Computed values

[an independent-particle absorption spectrum (r2SCAN+U+rVV10)] K3Mo2Br9 (P6_3/m, No. 176): photovoltaic efficiency limit for an absorber thickness of 30 nm = 0.4 %
[an independent-particle absorption spectrum (r2SCAN, shifted to G0W0's gap)] Cd4BeS5 (I-4): photovoltaic efficiency limit for an absorber thickness of 30 nm = 1.18 %, calculated absorption onset relative to the band gap = 0.02 eV, optical anisotropy Δn (589 nm) = 0.009, optical constant n at 589 nm = 2.36
[an independent-particle absorption spectrum (r2SCAN+rVV10, shifted to HSE06's gap)] In2AlAs3 (I-4m2, No. 119): photovoltaic efficiency limit for an absorber thickness of 30 nm = 8.7 %, calculated absorption onset relative to the band gap = 0.09 eV, optical anisotropy Δn (589 nm) = 0.027, optical constant n at 589 nm = 3.62